compound	case	functional	remark	result
low-cristobalite SiO₂ (101) facet terminated by single silanols at 4.9/nm²	C atom (in C3H7Cl3MoO; bonded to 3 H and C; one of 2 alike) of the adsorbed product of the step O-MoCl4* + iPrOH → O-MoCl3(OiPr)* + HCl (earlier: MoCl5 binds at O-H and loses Cl as HCl), 0.61 nm⁻² coverage	r2SCAN+rVV10	the product may have lower forms	r(C-H) 1.09 angstrom; C-C bond distance 1.52 angstrom; vertical distance above the highest heavy atom of the adsorbate-free surface 2.7 angstrom
clean monoclinic HfO₂(001) surface	C atom (bonded to H, N and C; one of 2 alike) of intact adsorbed pyridine, 0.95 nm⁻² coverage	r2SCAN+rVV10	the surface is metastable, as it has a lower form; a bond of the surface opens	r(C-H) 1.09 angstrom; r(C-N) 1.35 angstrom; C-C bond distance 1.38 angstrom; vertical distance above the highest heavy atom of the adsorbate-free surface 1.4 angstrom